Simulation summary

optB88-vdW//rev-vdW-DF2 run on CH3C(CH2)CHC(CH2)CH2 on Ru(10-15) (remark: the same calculation in rev-vdW-DF2 missed its lab check) finished: E_f (vs. CH4(g), H2(g)) = 3.85 eV
optB88-vdW//r2SCAN+rVV10 run on amorphous SiO2 surface bearing 4.1 OH groups per nm², tricarbonyl(2,3-dimethylbutadiene)ruthenium adsorbed on a full inhibitor layer of bis(dimethylamino)dimethylsilane (bound by SiMe2(NMe2)2 + H* → SiC4H12N* + C2H7N; 2.1 per nm²), simulation cell cross-section 1.45 nm² (remark: not checked against measurements; one patch of a glass that a learned potential made; the slab has a lower form) finished: ΔE_ads for the molecularly adsorbed state (negative = stable) = -1.02 eV
ωB97M-V//r2SCAN+rVV10 with a CCSD(T) cluster correction run on H/Si(001)-(2×1), reaction SnCl4(g) + H* → SnCl3* + HCl(g) (exchange with a surface group; the two bonds swap partners) at a surface Ge atom next to Si, periodic surface cell, 2.36 nm² (remark: not checked against measurements) finished: E_ads before reaction (negative = bound) = -0.46 eV, reaction energy with both reactants and products at infinite separation = -0.60 eV, energy of the adsorbed products relative to the separated reactants, before desorption = -0.84 eV, desorption energy of the gas-phase product = 0.24 eV
rev-vdW-DF2 run on surface reaction NH3_ads → NH2_ads + H_ads on single-crystal Cu(111) finished: N-H separation at the saddle point for the dissociating bond = 1.67 Å, modulus of the imaginary harmonic frequency of the transition structure on a rigid slab = 1150 cm⁻¹, transition-state net Bader charge of the adsorbate = -0.35 e, ZPE(TS) − ZPE(reactant state) = -0.24 eV